At the LAK on r2SCAN geometries level, an O atom (neighbours Ga at 1.78 Å (which has 4 O), Ga at 1.79 Å (4 O); 3.39 Å from the defect) at interstitial H (charge -1; as H on metal; nearest metals Zn at 1.6 Å, Zn at 1.8 Å, In at 2.7 Å, Zn at 3.2 Å and Zn at 3.6 Å) in amorphous InGaZnO4 cooled from the melt at 270 K/ps (remark: such values missed their lab check; a learned potential made the glass; the structure isn't a minimum in HSE06; usually not the lowest form at this charge) shows a ¹⁷O C_Q of -5.32 MHz and an EFG asymmetry parameter η of 0.50.